S4Sn3Te4Ti [C2, #5], under biaxial strain of -0.75% in the (100) plane / GGA-PBEsol / density of states within about 0.4 eV of the Fermi energy 0.408 states/eV per atom / strain energy per atom 0.454 meV per atom / average in-plane normal stress (+ tensile, − compressive) -0.292 GPa